Simulation summary

Compound & Symmetry & Case & Theory & Remark & Result \\
\hline
rhombohedral PbSiC$_2$ & R3m & (11$\bar{2}$0) slab, 5.1 Å slab & DFT (PBEsol) & - & WF 4.8 eV \\
SrCu2S2 & I4/mmm & (101) surface, 10.7 Å film & DFT-LDA & - & electron affinity 4.1 eV \\
hexagonal ordered In$_{0.5}$Ga$_{0.5}$S$_{0.5}$Se$_{0.5}$ & P$\bar{6}$m2 & neutral antisite indium on the gallium sublattice, 32 atoms per supercell & r2SCAN0 & - & calculated widest DOS gap near the Fermi level E$_F$ 2.623 eV; calculated ε(lowest unoccupied) − ε(highest occupied) 2.623 eV \\
tetra-auricupride (AuCu) & - & (110) slab, 8.0 Å slab & DFT (r2SCAN) & - & electronic DOS in a window of about ±0.2 eV centered on the Fermi energy 0.271 states/eV per atom \\
Rb3Ag2AuC6N6 & P-1 & - & revPBE & - & calculated electronic band gap 3.6 eV \\
tetragonal ordered Cd$_{0.2}$Zn$_{0.8}$Se & I$\bar{4}$m2 & (100) slab, 8.2 Å slab & DFT (PBE) & - & electron affinity 4.0 eV \\
tetragonal LaZn$_2$InAs & P4/nmm & - & DFT (PBE) & - & electronic DOS in a window of about ±0.2 eV centered on the Fermi energy 0.397 states/eV per atom \\
trigonal CaAl$_2$PbSi & P3m1 & - & PET-OMat-S (machine-learned potential) & - & compression modulus 46 GPa \\
AgCl & - & (110)-oriented slab, ca. 10 Å thick, outermost silver exchanged for gold & DFT (PBEsol) & - & avg. NN distance r$_{NN}$ 2.673 Å; thickness between the outermost atoms 7.675 Å; nearest-neighbor distance between a substituted site and the rest of the film 2.660 Å \\
tetragonal CuAgAl$_2$Se$_4$ & I$\bar{4}$ & neutral copper vacancy defect, 32 atoms per supercell, pure elements as reference & PBE+D3(BJ) & doubtful: it includes the strain energy of another functional's geometry & E$_{form}$ 0.5 eV \\
triclinic ordered Hf$_{0.5}$Ti$_{0.5}$Si$_2$ & P$\bar{1}$ & - & DFT (PBE) & - & lattice constant a 3.620 Å; cell parameter along the b axis 7.240 Å; unit-cell edge length c 7.287 Å \\
B4 MgSe & - & (11$\bar{2}$0) slab, 6.3 Å slab & HSE06@PBE & - & electron affinity 3.0 eV \\
orthorhombic Ta$_2$O$_5$ & Cmmm & (110) slab, 11.0 Å slab & DFT (PBE) & doubtful: it includes the strain energy of another functional's geometry & specific surface energy 0.6 J m⁻² \\
L10 NiFe & P4/mmm & (110) slab, 3.6 Å slab & vdW-DF2 & - & WF 4.4 eV \\
AuCuSn2 & P-6m2 & Bi substituting for Sn (next to 6 Au), 1 in 16 & rev-vdW-DF2 & doubtful: it includes the strain energy of another functional's geometry & substitution energy E$_{sub}$ 0.4 eV \\
rhombohedral ordered Mg$_{0.5}$Zn$_{0.5}$Si$_{0.5}$Ge$_{0.5}$O$_3$ & R3 & - & DFT (PBE) & - & polycrystalline shear modulus in the Voigt-Reuss-Hill approximation 84.95 GPa; E$_{Hill}$ 218.9 GPa; elastic stiffness c11 369.9 GPa; elastic stiffness c12 140.2 GPa; elastic stiffness c13 72.88 GPa; elastic stiffness c33 273.6 GPa \\
monoclinic Al$_5$Cu$_2$Ni$_3$ & C2/m & - & DFT (r2SCAN) & - & electronic DOS in a window of about ±0.4 eV centered on the Fermi energy 0.327 states/eV per atom \\
MgNiH3 & Pm-3m & - & SCAN & - & mean atomic volume 7 Å3/atom \\
trigonal Ge$_2$SbAlTe$_5$ & P3m1 & neutral interstitial fluorine, 36 atoms per supercell & hybrid DFT (HSE06) & doubtful: the step to a band edge, which was taken from another method's bands, may not hold here & calculated ε(lowest unoccupied) − ε(highest occupied) 0.000 eV \\
trigonal MgSiAs$_2$ & P3m1 & (11$\bar{2}$0) slab, 4.0 Å slab & DFT (PBEsol) & - & avg. NN distance r$_{NN}$ 2.337 Å; slab thickness between the outermost nuclei 3.063 Å; shortest interatomic distance 2.254 Å \\
rhombohedral ordered Ga$_{0.5}$Al$_{0.5}$As & R3m & aluminum-site magnesium (site 2 of 2), sublattice concentration 1/8 & DFT (PBE) & - & calculated widest DOS gap near the Fermi level E$_F$ 0.613 eV; calculated ε(lowest unoccupied) − ε(highest occupied) 0.000 eV \\
orthorhombic In$_3$P$_2$As & Imm2 & (010) slab, 6.3 Å slab & HSE06@PBE & - & electron affinity 4.4 eV \\
monoclinic ordered Hf$_{0.5}$Zr$_{0.5}$NCl & C2/m & freestanding sheet, 1 layer thick & PBE+D3(BJ) & - & cleavage energy E$_{cl}$ 0.3 J m⁻² \\
khatyrkite (Al$_2$Cu) & - & copper-site palladium, sublattice concentration 1/8 & DFT (PBEsol) & - & substitution energy E$_{sub}$ -1.2 eV \\